Compound  Symmetry  Case  Method  Remark  Result
Pb5CdS6  P-3m1  -  SevenNet-l3i5 (machine-learned potential)  -  elastic constant C44 28.85 GPa; Poisson's ratio (Hill average) 0.339; longitudinal speed of sound in a polycrystal 3.419 km/s; transverse speed of sound in a polycrystal 1.688 km/s; elastic Debye temperature 190.6 K
Pd3Zn  P-6m2  -  rMS-RPBEl  -  formation energy -0.24 eV per atom
LaPdSiN  P4/nmm  -  hybrid DFT (HSE06)  -  density of states within about 0.2 eV of the Fermi level 0.294 states/eV per atom
Sr2Ni3P4  P-4m2  -  LAK  -  density of states within about 0.2 eV of the Fermi level 0.503 states/eV per atom
GaBiSe  P2_1/m  -  MN12-SX  -  computed band gap 0.96 eV
Li2Ni3Si  R-3m  -  r2SCAN+rVV10  -  volume 12.0 Å³ per atom
Pb5C4Ge  I-4  -  hybrid DFT (HSE06)  -  computed band gap 0.00 eV
TiNbSiC  P63mc  -  DFT (r2SCAN)  -  volume 13.3 Å³ per atom
Pt2AuZn3  P4/mmm  -  MS0  -  formation energy -0.47 eV per atom
MnPt4  I4/m  -  DFT (r2SCAN)  -  net magnetic moment 1.09 μB per atom
Pd6Au2Mg3Cd  I4mm  -  DFT (PBEsol)  without LO-TO splitting  highest zone-center phonon frequency 285 cm⁻¹
Be5Zn  F-43m  -  DFT (LDA)  -  lowest optical phonon at the zone centre (negative if imaginary) 237.1 cm⁻¹
B19 MoPt  -  ε_[001] = +0.5%, uniaxial  DFT (PBEsol)  -  density of states within about 0.2 eV of the Fermi level 0.730 states/eV per atom; mean Fermi velocity 3.744 10⁵ m/s; energy relative to the unstrained cell 0.469 meV/atom; uniaxial stress, positive in tension 2.165 GPa
Rb3ClBr2  P-3m1  -  DFT (r2SCAN)  -  volume 39.7 Å³ per atom
Cs2Ag2TiS4  C222  -  PET-MAD-S 1.6 (machine-learned potential)  -  bulk modulus 25 GPa
InGaB2As4  Amm2  -  AM05  -  volume 19.0 Å³ per atom